Task: estimate the ωB97X-D3(BJ) result for the ligand redistribution SnH3Cl(g) + SiH4(g) → SnH4(g) + SiH3Cl(g).
Answer: activation entropy at 298 K and 1 bar (from separated reactants, singlet path) -122.1 J/(mol K) and zero-point contribution to the activation enthalpy (from separated reactants, singlet path) 5.3 kJ/mol

Task: estimate the ωB97X-D3(BJ) (ωB97X-V for some structures) result for the gas-phase ligand exchange WOF4 + SiH2Cl2 → WH(O)F3 + SiHCl2F.
Answer: activation entropy at 298 K and 1 bar (from separated reactants, singlet path) -169.6 J/(mol K) and zero-point contribution to the activation enthalpy (from separated reactants, singlet path) 4.3 kJ/mol

Q: What does ωB97X-D3(BJ) give for the gas-phase protolysis Ta((CH3)3CN)(N(CH3)2)3 + N2H4 → Ta((CH3)3CN)(N(CH3)2)2(NH2NH) + HN(CH3)2?
A: The activation entropy at 298 K and 1 bar (from separated reactants, singlet path) is -189.4 J/(mol K) and the zero-point contribution to the activation enthalpy (from separated reactants, singlet path) is -2.8 kJ/mol.

Q: What does ωB97X-D3(BJ) give for the reaction of Ta(NH2)3I2 with NH3 to form Ta(NH2)4I and HI in the gas phase?
A: The activation entropy at 298 K and 1 bar (from separated reactants, singlet path) is -149.0 J/(mol K) and the zero-point contribution to the activation enthalpy (from separated reactants, singlet path) is -4.5 kJ/mol.

Q: What does ωB97X-D3(BJ) give for the gas-phase oxidative addition Ru(C2H5)Cp(CO) + HF → RuH(C2H5)CpF(CO)?
A: The activation entropy at 298 K and 1 bar (from separated reactants, singlet path) is -136.6 J/(mol K) and the zero-point contribution to the activation enthalpy (from separated reactants, singlet path) is 1.0 kJ/mol.

Q: What does ωB97X-D3(BJ) give for the reaction of W(OH)2Cl4 with H2O to form W(OH)3Cl3 and HCl in the gas phase?
A: The activation entropy at 298 K and 1 bar (from separated reactants, singlet path) is -158.1 J/(mol K) and the zero-point contribution to the activation enthalpy (from separated reactants, singlet path) is 0.6 kJ/mol.

Q: What does ωB97X-D3(BJ) give for the gas-phase abstraction Rh(C2H4)2(acac) + Br → Rh(CH3C(O)CHC(CH2)O)(C2H4)2 + HBr (acac: acetylacetonate)?
A: The activation entropy at 298 K and 1 bar (from separated reactants, doublet path) is -111.1 J/(mol K) and the zero-point contribution to the activation enthalpy (from separated reactants, doublet path) is -19.7 kJ/mol.

Q: What does ωB97X-D3(BJ) give for the gas-phase oxidative-addition pathway from IrH(PF3)3 + CH3OH to IrH2(CH3O)(PF3)3?
A: The activation entropy at 298 K and 1 bar (from separated reactants, singlet path) is -181.7 J/(mol K) and the zero-point contribution to the activation enthalpy (from separated reactants, singlet path) is -4.8 kJ/mol.

Q: What does ωB97X-D3(BJ) give for the gas-phase protolysis WHF5 + H2 → WH2F4 + HF?
A: The activation entropy at 298 K and 1 bar (from separated reactants, singlet path) is -128.0 J/(mol K) and the zero-point contribution to the activation enthalpy (from separated reactants, singlet path) is 15.8 kJ/mol.

Q: What does ωB97X-D3(BJ) give for the abstraction reaction Hf(CH3O)4 + F → Hf(CH3O)3(HCHO) + HF in the gas phase?
A: The activation entropy at 298 K and 1 bar (from separated reactants, doublet path) is -130.8 J/(mol K) and the zero-point contribution to the activation enthalpy (from separated reactants, doublet path) is -8.6 kJ/mol.

Task: estimate the ωB97X-D3(BJ) result for the ligand redistribution MoBr4(g) + SiH(CH3)3(g) → MoHBr3(g) + SiBr(CH3)3(g).
Answer: activation entropy at 298 K and 1 bar (from separated reactants, triplet path) -168.2 J/(mol K) and zero-point contribution to the activation enthalpy (from separated reactants, triplet path) 4.1 kJ/mol

Q: What does ωB97X-D3(BJ) give for the gas-phase oxygen transfer MoBr4 + N2O → MoOBr4 + N2 (remark: spin-contaminated)?
A: The activation entropy at 298 K and 1 bar (from separated reactants, singlet path) is -144.1 J/(mol K) and the zero-point contribution to the activation enthalpy (from separated reactants, singlet path) is -5.4 kJ/mol.

Task: estimate the ωB97X-D3(BJ) result for the gas-phase protolysis Ni(CH2CHCH2)Cp + (CH3)3CNH2 → Ni((CH3)3CNH)Cp + CH3CHCH2.
Answer: activation entropy at 298 K and 1 bar (from separated reactants, triplet path) -163.2 J/(mol K) and zero-point contribution to the activation enthalpy (from separated reactants, triplet path) -13.1 kJ/mol

Q: What does ωB97X-D3(BJ) give for the gas-phase protolysis SiH(CH3)3 + CH3CH2OH → SiH(CH3)2(OCH2CH3) + CH4?
A: The activation entropy at 298 K and 1 bar (from separated reactants, singlet path) is -159.0 J/(mol K) and the zero-point contribution to the activation enthalpy (from separated reactants, singlet path) is -4.8 kJ/mol.

Q: What does ωB97X-D3(BJ) (ωB97X-V for some structures) give for the gas-phase protolysis Ru(acac)2(CO)2 + HI → Ru(acac)I(CO)2 + Hacac (Hacac: acetylacetone (enol), acac: acetylacetonate)?
A: The activation entropy at 298 K and 1 bar (from separated reactants, singlet path) is -146.1 J/(mol K) and the zero-point contribution to the activation enthalpy (from separated reactants, singlet path) is 12.0 kJ/mol.

Task: estimate the ωB97X-D3(BJ) result for the gas-phase protolysis InF3 + CH3C(O)OH → In(CH3C(O)O)F2 + HF.
Answer: activation entropy at 298 K and 1 bar (from separated reactants, singlet path) -159.8 J/(mol K) and zero-point contribution to the activation enthalpy (from separated reactants, singlet path) 0.1 kJ/mol